DFT results

a-InZnO (In:Zn = 1:2), O atom (neighbours Zn at 1.91 Å (which has 4 O), In at 2.09 Å (6 O), In at 2.10 Å (6 O)), quenched structure 5, no defects by r2SCAN ΔSCF (remark: not checked against measurements; a learned potential made the glass) => XPS chemical shift ΔE_b of the O 1s level relative to its mean in the defect-free film -0.36 eV
a-InZnO (In:Zn = 1:3), Zn atom (bonded to 4 O; 3.55 Å from the defect) at an O vacancy with one H 3.4 Å away (charge -1; as H on metal; the missing O was bonded to 4 Zn; the metals nearest to the vacant site are In at 1.8 Å, Zn at 1.9 Å, Zn at 1.9 Å, Zn at 2.7 Å and Zn at 3.1 Å) by r2SCAN meta-GGA (remark: not checked against measurements; a learned potential made the glass; it may ionize in a larger cell; metals trap two of the electrons, and in HSE06 such forms are almost never as stable as charge +1; without the cell's charged background, about 0.2 eV higher per unit of positive charge; with the core hole its sign may differ) => Zn 1s XPS binding energy shift (initial-state approximation) referenced to the mean of all Zn sites in the defect-free film 0.18 eV, initial-state Zn 1s core-level shift (CLS) from the same atom's binding energy in the pristine structure 0.01 eV
unpassivated (110) face of rutile-structured TiO2, ordered monolayer of the carboxylic acid C9H18O2 (R-COOH → RCOO* + H*, R = octyl, H* on a surface anion) by BEEF-vdW on rev-vdW-DF2 geometries (remark: not checked against measurements; sensitive to the slab's thickness; a small difference, which magnifies errors) => ΔE per added molecule (2.61 → 3.49 molecules/nm², ΔE < 0 favorable) -1.6 eV
tungsten (110) surface, bare before adsorption, with 10.6 × 10¹⁴ I atoms/cm² adsorbed, reaction I(g) → I(surface), surface area of 0.85 nm² per cell by rev-vdW-DF2//r2SCAN+rVV10 (remark: r2SCAN+rVV10 missed its lab check; a rebuilt layer, which a real surface needn't reach) => ΔE_r averaged over coverage from 0 to this value -2.46 eV
Hf0.5Zr0.5O2:Zn (Pca2₁, 3.12% cation-site substitution, 1.56% of O sites vacant for charge balance), film orientation (111), +2% biaxial strain, Zr16Hf15ZnO63 simulation cell, one quasi-random structure by r2SCAN+rVV10 => effective coordination number (ECN) of Zn 5.0, average bond length of Zn 2.100 Å, effective coordination number (ECN) of Hf 6.6, average bond length of Hf 2.137 Å, effective coordination number (ECN) of Zr 6.5, average bond length of Zr 2.151 Å
bond-breaking step CH3NC(CH2)NCH2* → CH3NC(CH2)N* + CH2* on η2-CuAl(001) (b < c < a) terminated in Al/Cu by harmonic transition-state theory on optB88-vdW//rev-vdW-DF2 (remark: the same calculation in rev-vdW-DF2 missed its lab check on barriers) => log10 k_fwd (s⁻¹) at 200 °C -1.4, log10 k_fwd (s⁻¹) at 300 °C 1.2, log10 k_fwd (s⁻¹) at 400 °C 3.0, log10 of the reverse rate constant in s⁻¹ at 300 °C, per site at unit coverages -7.4
amorphous InGaZnO_x (In/Ga/Zn molar ratio 3/2/1), O atom (bonded to 4 In; 3.88 Å from the defect) at an O vacancy with one H 2.8 Å away (charge -1; as H on metal; the missing O was bonded to 4 In; the metals nearest to the vacant site are In at 1.7 Å, In at 2.0 Å, In at 2.2 Å, In at 2.4 Å and Ga at 3.4 Å) by HSE06 on r2SCAN geometries (remark: such values missed their lab check; a learned potential made the glass; it may ionize in a larger cell; metals trap two of the electrons, and in HSE06 such forms are almost never as stable as charge +1) => NQCC C_Q for ¹⁷O 3.31 MHz
unpassivated a-Al2O3, one impact of a neutral 25 eV Ar atom, incident along the surface normal, impact point 0.1 Å from the centre of the widest gap among the topmost atoms, path 0.60 Å from O at 1.6 Å below the top and 1.78 Å from Al at 1.7 Å below the top, substrate at 0 K by r2SCAN molecular dynamics (remark: not checked against measurements; one trajectory, not a mean; a learned potential made the glass) => polar exit angle θ_f of scattered Ar, measured from the normal 3 degrees, Ar scattering angle on reflection (0 = undeflected) 177 degrees
wurtzite AlN (P63mc, No. 186), Li at the Al position neighboring O at the N position, charge +1, spin 1, about Cs symmetry, nucleus: Li with 1 O at 1.94 Å and 3 N at 1.98 to 2.17 Å, part of the defect, 2.17 Å from the atom with the most spin by HSE06 hybrid DFT => isotropic hyperfine constant a(⁷Li) -1.20 MHz, axial component b of the ⁷Li hyperfine tensor (A∥ = A_iso + 2b) -1.72 MHz, e²qQ/h for ⁷Li 0.22 MHz, EFG asymmetry parameter η 0.79, atomic spin population (Voronoi partitioning) 0.079 electrons, atomic p spin population ρ_p (PAW sphere) 0.010 electrons
zinc-blende GaAs (F-43m, No. 216), Na at the Ga position, charge -1, spin 1/2, about C3v symmetry, nucleus: Ga with 4 As at 2.41 to 2.47 Å, 6.71 Å from the atom with the most spin, mean of 3 alike by r2SCAN on HSE06 geometries (remark: the isotropic part lacks core polarization; in a test radical the isotropic part was over 25% off the all-electron value) => A_iso(⁶⁹Ga) 1.49 MHz, ⁶⁹Ga anisotropic hyperfine parameter b (A∥ = a + 2b) 1.70 MHz
(111) face of bare platinum, ordered monolayer of the phosphonic acid C4H11O3P (R-PO(OH)2 → RPO3H* + ½ H2, R = butyl), Γ = 4.28 molecules nm⁻², 2/cell by rev-vdW-DF2 (remark: this kind of calculation missed its lab check; such tilts were far too large) => average inclination of the tails to the substrate normal 43.5 degrees
Co (P63/mmc, No. 194), fully relaxed (11-22)[11-2-3] shear deformation by DFT (PBEsol) => net magnetisation per cell of 2 atoms at 11.2% shear deformation 3.16 Bohr magnetons, net magnetisation per cell of 2 atoms at 12.2% shear deformation 3.17 Bohr magnetons, net magnetisation per cell of 2 atoms at 14% shear deformation 3.2 Bohr magnetons
Ta(110) with 3.3 Cl per nm² on its terrace, etch step *TaOCl2 + *Cl → TaOCl3(g) (the Ta is an adatom, and takes Cl from the terrace), 1.23 nm² cell by r2SCAN+rVV10 => ZPE(TS) − ZPE(IS) -0.01 eV, ZPE correction to the reaction energy toward the non-interacting products -0.01 eV
a-GaZnO (Ga:Zn = 1:1), Ga atom (with a share of the trapped electrons; neighbours O at 1.93, 1.93 and 1.96 Å; nearest metal Zn at 2.38 Å; 4.32 Å from the defect) at interstitial H (charge -1; as a hydroxyl; nearest metals Ga at 2.3 Å, Zn at 2.4 Å, Zn at 2.6 Å, Zn at 2.7 Å and Zn at 2.9 Å) by r2SCAN meta-GGA (remark: such values missed their lab check; a learned potential made the glass; metals trap two of the electrons) => ⁷¹Ga quadrupolar coupling constant C_Q -25.5 MHz, EFG asymmetry parameter η 0.72
protonolysis reaction Ta(CH3O)(CH3)3Cl(g) + CH3OH(g) → Ta(CH3O)2(CH3)3(g) + HCl(g) by ωB97X-D3(BJ) => entropy of activation at 298 K and 1 bar (singlet pathway, from separated reactants) -168.7 J/(mol K), ΔZPE‡ (singlet, relative to separated reactants) -6.5 kJ mol⁻¹
H-covered diamond(111), reaction SiH3(g) + H* → SiH4(g) (abstraction by a radical) at a surface C atom, 0.88 nm² cell by r2SCAN+rVV10 => d(Si–H) at the TS (bond formed) 1.63 Å, d(C–H) at the TS (bond cleaved) 1.60 Å, lower bound on ν‡ (imaginary mode, absolute value) 760 cm^-1